monoclinic TaNb3BiN3 (Cm, #8)
functional: r²SCAN+SOC
remark: doubtful: it includes the strain energy of another functional's geometry
formation energy per atom: -0.57 eV atom⁻¹

cubic Ti3AuN (Pm-3m, #221), under biaxial strain of +1% in the (001) plane
functional: DFT-PBEsol
volume: 13.8 Å³ per atom

orthorhombic Ti4Mo3Ir (Pmmm, #47)
functional: DFT-HSE06
density of states N(E) averaged over approximately EF ± 0.2 eV: 0.957 states/eV per atom

orthorhombic Ca2Pt2CoNiP4 (C222, #21)
functional: DFT-HSE06
magnetization M: 0.20 μ_B/atom

monoclinic Na3Cu2AuC6 (C2/m, #12)
functional: r²SCAN+SOC
formation energy per atom: 0.19 eV atom⁻¹

BaCa3Zn2 (P4mm)
functional: MS-B86bl
density of states N(E) averaged over approximately EF ± 0.4 eV: 0.847 states/eV per atom

trigonal CdZn2S3 (P3m1, #156), under biaxial strain of +2.4% in the (11-20) plane
functional: DFT (LDA)
volume: 20.7 Å³ per atom

LuInSe2 (Cm)
functional: DFT-PBEsol
remark: doubtful: it relaxed to a cell whose proportions differ from the given one's by over 8%
lowest zone-center optical phonon frequency (negative if imaginary): 45.70 cm-1

tetragonal Mg4HfAg (P4/mmm, #123)
functional: DFT-PBEsol
ρ: 5.215 g/cm^3
mean nearest-neighbor separation: 2.974 Å
cell length a: 3.121 Å
unit-cell edge length c: 12.54 Å
Hf-site bond length averaged over the 12 nearest neighbours: 3.117 Å

NaRb2TlCl6 (R-3)
functional: DFT-HSE06
remark: doubtful
mh* (harmonic average over directions): 1.895 m0

orthorhombic GaAlB2N4 (Amm2, #38)
functional: DD-r²SCANH
calculated lowest direct band-gap energy E_dir: 5.148 eV

orthorhombic HfTi2N2 (Immm, #71)
functional: DFT-r2SCAN
volume: 12.3 Å³ per atom